We ran HSE06 (partly with r2SCAN force constants) + T-matrix and Boltzmann transport on carbon-site tin in 4H-SiC (4H, hexagonal carbon site, neutral charge state, defect density 1e20 cm⁻³) (remark: the same calculation in r2SCAN missed its lab check; from a small supercell, whose images affect the defect strongly) and found that its average phonon-defect scattering rate at 2 THz due to force-constant changes only is 0.14 ns⁻¹, its average phonon-defect scattering rate at 3 THz due to force-constant changes only is 0.72 ns⁻¹, its average phonon-defect scattering rate at 4 THz due to force-constant changes only is 2.5 ns⁻¹, its average phonon-defect scattering rate at 6 THz due to force-constant changes only is 23 ns⁻¹, its average phonon-defect scattering rate at 8 THz due to force-constant changes only is 200 ns⁻¹ and its average phonon-defect scattering rate at 12 THz due to force-constant changes only is 100 ns⁻¹.